Calculated properties

compound, space group, case, functional, remark, result
CN₂OSn₂, No. 56, "Sb-on-Sn substitution, chemical potentials set by the host's decomposition products", r2SCAN with HSE06 band edges, further charges may be stable, formation energy ΔEf with the Fermi level at the center of the bandgap 0.97 eV
CoLaSi₃ (001) surface, No. 107, "Co-terminated, with 2 Si beneath", DFT (r2SCAN), -, work function Φ 4.46 eV